## F-terminated amorphous HfO₂ (6.7 F nm⁻²), surface Hf atom (bonded to 3 O and 3 F, and to Br of the adsorbate; 2.7 Å below the adsorbate-free surface's top heavy atom) beside intact adsorbed HBr, adsorbed at an areal density of 0.84/nm²
PBEsol ΔSCF on r2SCAN+rVV10 geometries results
remark: its lab check passed, but had no case like this; one small patch, and a learned potential made the glass; the surface is metastable, as it has a lower form; at best metastable, as a reacted form is lower; a bond of the surface opens; less sure for a transition metal in a compound
core-level Hf 4f7/2 binding-energy shift (relative to the substrate's own line): 0.64 eV